{"compound": "Na2MnCr2Se6", "space_group": "C2/m", "system": "at 300 K", "method": "r²SCAN", "median free path ℓ of the phonons that carry heat [nm]": 16, "median heat-carrier speed [km s⁻¹]": 2.3, "median τ of heat-carrying phonons [ps]": 6.8}
{"compound": "ordered Ba0.5Sr0.5S", "space_group": "P4/nmm, tetragonal", "system": "T = 300 K", "method": "r²SCAN+rVV10", "median free path ℓ of the phonons that carry heat [nm]": 44, "median heat-carrier speed [km s⁻¹]": 2.2, "median τ of heat-carrying phonons [ps]": 20}
{"compound": "Ni1 O8 V3", "space_group": "P1, triclinic", "system": "T = 300 K", "method": "r²SCAN+U", "median free path ℓ of the phonons that carry heat [nm]": 31, "median heat-carrier speed [km s⁻¹]": 3.6, "median τ of heat-carrying phonons [ps]": 6.5}
{"compound": "Sr3Ga2As4", "space_group": "C2/c", "system": "at 600 K", "method": "r²SCAN+rVV10", "median free path ℓ of the phonons that carry heat [nm]": 16, "median heat-carrier speed [km s⁻¹]": 2.3, "median τ of heat-carrying phonons [ps]": 5.6}